- Re2S2SeTe, 2D sheet, lattice fixed to that of W2S2SeTe: TASK (remark: doubtful) work function φ 4.76 eV
- S2Ta, 2D sheet, uniaxial strain εyy = -1.2%, y in-plane and ⊥ shortest lattice vector: r2SCAN meta-GGA work function φ 6.05 eV
- MoS2Se2Ta, 2D sheet: DFT (PBEsol) (remark: doubtful) work function φ 5.86 eV
- SSeTa, 2D sheet: r2SCAN meta-GGA (remark: doubtful) work function φ 5.87 eV
- Cl2Fe, 2D sheet, lattice fixed to that of CuCl2: DFT-LDA work function φ 5.77 eV
- SeSnTe, 2D sheet: SCAN work function φ 5.52 eV
- NiO, 2D sheet: WC work function φ 4.94 eV
- WReS4, sheet: r2SCAN meta-GGA (remark: doubtful) work function φ 4.20 eV
- MoReS4, 2D sheet: r2SCAN meta-GGA work function φ 4.52 eV
- NbS2, 2D sheet, uniaxial strain εyy = -1%, y in-plane and ⊥ shortest lattice vector: MS2 work function φ 5.40 eV
- Cl2Cu, 2D sheet, uniaxial strain εyy = -1.2%, y in-plane and ⊥ shortest lattice vector: DFT-LDA (remark: doubtful) work function φ 6.77 eV
- MoNbTe4, 2D sheet: r2SCAN meta-GGA work function φ 5.05 eV
- NbMoS4, sheet, +4% biaxial strain in its plane: DFT (PBEsol) work function φ 6.14 eV
- CrTe2, 2D sheet: r2SCAN meta-GGA work function φ 5.56 eV
- SnGeSb4Se8, sheet: DFT (PBEsol) (remark: doubtful) work function φ 5.41 eV
- Ge2S3Te, 2D sheet, -0.8% in-plane biaxial strain: DFT-LDA (remark: doubtful) work function φ 5.36 eV
- OsReO6, sheet: r2SCAN+rVV10 (remark: doubtful) work function φ 6.03 eV
- S3SnTeTi, 2D sheet, lattice fixed to that of ZrSnTeS3: DFT-LDA (remark: doubtful) work function φ 6.09 eV
- WNI, sheet: HSE06 hybrid DFT work function φ 3.37 eV
- Nb2S3Te, 2D sheet: HSE06 hybrid DFT (remark: doubtful) work function φ 6.01 eV
- Nb2PdS6, 2D sheet: DFT (PBEsol) work function φ 5.66 eV